crystal & space group & case & theory & remark & result & observed \\
\hline
Hf$_{4}$GeC$_{2}$S & P-6m2, hexagonal & - & DFT-PBEsol & - & N(E) within ~0.4 eV of E$_{F}$ 0.280 states/eV per atom & - \\
GaAl$_{2}$PSb$_{2}$ & Cm, monoclinic & - & hybrid DFT (HSE06) & doubtful: the k-points may have missed a band edge, or a crossing of bands & computed largest energy gap near the Fermi level 1.257 eV; computed HOMO-LUMO gap 1.257 eV & - \\
CaYB2O6 & R-3 & - & MVS & - & N(E) within ~0.4 eV of E$_{F}$ 0.511 states/eV per atom & - \\
Mg$_{5}$Pt$_{6}$In(001) surface & Immm, orthorhombic & 18.8-Å-thick slab & DFT-PBEsol & - & surface energy per unit area 1.66 J/m2 & - \\
HfPd2Cu & - & (100) film, about 8 Å thick ({110} on the underlying tetragonal axes), with Au for the outermost Cu & vdW-DF3-opt2 & - & computed E$_{g}$ 0.00 eV & - \\
NiCuIn$_{4}$(101) surface & P4/mmm, tetragonal & 14.3-Å-thick slab & DFT (LDA) & doubtful & N(E) within ~0.2 eV of E$_{F}$ 0.470 states/eV per atom & - \\
MgCu$_{3}$O$_{4}$ & Pm-3m, cubic & - & DFT-PBEsol & - & N(E) within ~0.4 eV of E$_{F}$ 0.527 states/eV per atom; Hill shear modulus 64.05 GPa; VRH-averaged elastic modulus E 173.1 GPa; largest normal-mode wavenumber at the simulation cell's Brillouin-zone center 497.6 cm^-1; Poisson's ratio (Voigt–Reuss–Hill average) 0.352; aggregate compressional wave velocity V$_{P}$ 6.649 km s⁻¹ & - \\
Ta$_{2}$Ni$_{4}$AlGe$_{5}$ & I4/mmm, tetragonal & - & hybrid DFT (HSE06) & - & computed E$_{g}$ 0.00 eV & - \\
YAg$_{4}$Al$_{8}$ & C2/m, monoclinic & neutral Al vacancy ($\mathrm{V_{Al}}$) (12-fold site), 26 atoms per supercell & DFT (r2SCAN) & - & average outward displacement of the defect's nearest neighbors -0.073 angstrom; max. displacement of host atoms 0.353 angstrom & - \\
MgRhSb & F-43m & (110) surface, 8.7 Å film & hybrid DFT (HSE06) & - & WF 4.16 eV & - \\
Ba$_{2}$Ga$_{3}$Si & P-6m2, hexagonal & neutral interstitial Ba ($\mathrm{Ba_{i}}$), 24-atom supercell, elemental reference states & DFT (r2SCAN) & - & defect formation energy 2.72 eV & - \\
MgCdZn$_{2}$S$_{4}$ & I-42m, tetragonal & Cu at the Zn position ($\mathrm{Cu_{Zn}}$), 1-in-8 replacement & PBEsol+D3 & doubtful: the moment doesn't fit the electron count, so bands are partly filled on this k-mesh & cell spin magnetic moment 0.782 Bohr magnetons; maximum local spin moment 0.259 Bohr magnetons & - \\
SiC & P3m1, trigonal & S at the C position ($\mathrm{S_{C}}$) (site 2 of 5), 1-in-20 replacement & DFT (r2SCAN) & doubtful: the cell, or its vacuum, may be too small for this result & average distance from the dopant site to its 4 nearest neighbors 2.271 angstrom & - \\
Al$_{5}$S$_{6}$ & C2/m, monoclinic & - & DFT (r2SCAN) & - & lattice parameter a 6.169 angstrom; lattice parameter b 10.64 angstrom; lattice parameter c 6.161 angstrom; ρ$_{calc}$ 2.853 g/cc; average nearest-neighbor distance 2.428 angstrom; β (conventional cell) 109.6 ° & - \\
Sc$_{5}$Al$_{3}$(100) surface & I4/mmm, tetragonal & 10.9-Å-thick slab & r2SCAN+rVV10 & - & WF 3.57 eV & - \\
D022 VPt3 & I4/mmm & - & DFT-PBEsol & - & N(E) within ~0.4 eV of E$_{F}$ 0.932 states/eV per atom; spin polarisation of the electronic states near the Fermi level 17.98 %; maximum local spin moment 0.534 Bohr magnetons & VPt3 (phase not stated): ordered moment = 1 μB (for V, 1.7 K, atomically ordered) \\
Mg$_{4}$IrPtAl$_{2}$ & P-6m2, hexagonal & Ag at the Pt position ($\mathrm{Ag_{Pt}}$), 1-in-4 replacement & PET-MAD-S 1.6 (machine-learned potential) & - & substitution energy E$_{sub}$ 2.50 eV & - \\
BaCaRh$_{2}$Ge$_{2}$ & P4mm, tetragonal & neutral Rh antisite on the Ge site ($\mathrm{Rh_{Ge}}$) (site 1 of 2), 24 atoms per supercell & DFT (LDA) & - & N(E) within ~0.4 eV of E$_{F}$ 0.544 states/eV per atom & - \\
In$_{12}$Al$_{11}$GeP$_{20}$Sb$_{4}$ & P3m1, trigonal & - & DFT (LDA) & - & N(E) within ~0.4 eV of E$_{F}$ 0.098 states/eV per atom & - \\
Ba3Ta4O12 & Im-3m & - & DFT (r2SCAN) & - & lattice parameter a 8.090 angstrom & - \\
In$_{2}$Ge$_{2}$O$_{7}$ & Fd-3m, cubic & P at the O position ($\mathrm{P_{O}}$) (2-fold site), 1-in-28 replacement & DFT (r2SCAN) & - & lattice parameter a 9.874 angstrom; average distance from the dopant site to its 2 nearest neighbors 2.292 angstrom; change in cell volume per atom 4.160 % & - \\
PbBi$_{2}$S$_{4}$ & R-3m, rhombohedral & sheet, 2-layer & vdW-DF-cx & - & E$_{vac}$ − E$_{VBM}$ 6.21 eV & - \\
LaZnSi(100) surface & I-4m2, tetragonal & 4.2-Å-thick slab & DFT (r2SCAN) & - & average nearest-neighbor distance 2.583 angstrom; z$_{max}$ − z$_{min}$ of the slab's atomic positions 3.341 angstrom; minimum distance between any two atoms 2.319 angstrom & - \\
NbB$_{2}$ & P-3m1, trigonal & - & hybrid DFT (HSE06) & - & N(E) within ~0.4 eV of E$_{F}$ 0.295 states/eV per atom & - \\